[PET-MAD-S 1.6+D3(BJ) (machine-learned potential)] monoclinic As2Te3, biaxially strained by +2% in the (001) plane, cell otherwise fixed: ΔE vs. the undeformed cell = 3.747 meV per atom, mean in-plane normal stress in the tension-positive convention = 0.973 GPa
[rVV10] δ′-NbN: N(E) within ~0.4 eV of EF = 0.233 states/eV per atom
[SevenNet-0 (machine-learned potential)] ZrMnCoGe in F-43m, -3% biaxial strain in the (001) plane: softest optical mode frequency at q = 0 (negative if unstable) = 98.30 1/cm
[TM] Mo2GeN in P63/mmc, hexagonal: V/N = 12.7 Å³/atom
[SevenNet-l3i5 (machine-learned potential)] TaCo2B2 in I4/mmm, tetragonal, biaxially strained by -1.5% in the (110) plane: V/N = 9.6 Å³/atom
[HSE] InGa4P3As2 in R3m, rhombohedral, pressure: 1.5 GPa: calculated VBM–CBM gap = 1.67 eV
[optB88-vdW] TlCdInI6 in P312, trigonal: ΔEf = -0.85 eV per atom
[RS-DDH] ordered SrS0.5Se0.5 in P4/mmm, tetragonal, biaxially strained by -0.75% in the (110) plane: calculated minimum direct energy gap = 3.589 eV
[M06-2X] BeHgS2 in Cm, +1.5% biaxial strain in the (001) plane: calculated VBM–CBM gap = 4.59 eV
[PET-OMat-S (machine-learned potential)] Y4GaAs5 in Imm2: G_VRH = 6.48 GPa, Young's modulus (Voigt–Reuss–Hill average) = 18.53 GPa, Hill-averaged Poisson ratio = 0.430, longitudinal sound velocity vl (polycrystalline) = 3.559 km s⁻¹, polycrystalline shear wave velocity = 1.245 km s⁻¹, Debye temperature (elastic) = 133.0 K
[MS-PBEl] Sr2MgAlIn2 in Cm, monoclinic: V/N = 29.5 Å³/atom
[LDA] YGaOSe2 in P4/nmm, tetragonal: softest optical mode frequency at q = 0 (negative if unstable) = -103.8 1/cm
[GGA-PBEsol] InGaAlP3 in Pmm2, orthorhombic: V/N = 21.9 Å³/atom
[PET-MAD-S 1.6 (machine-learned potential)] Sr4Te3 in R-3m (remark: without LO-TO splitting): highest optical phonon frequency at Γ = 161 1/cm
[GGA-PBEsol] Si5C in I-4m2, tetragonal, pressure: 10 GPa: N(E) within ~0.2 eV of EF = 0.087 states/eV per atom
[r²SCAN] CsScTe2 in P63/mmc: softest optical mode frequency at q = 0 (negative if unstable) = 29.36 1/cm, lattice thermal conductivity at 300 K, averaged over x, y and z = 2.014 W/m-K, basal-plane (⊥ c) lattice thermal conductivity at T = 300 K = 2.285 W/m-K, c-axis κ_lat at 300 K = 1.472 W/m-K, lattice thermal conductivity (κxx + κyy + κzz)/3 at 300 K with one isotope per element = 2.030 W/m-K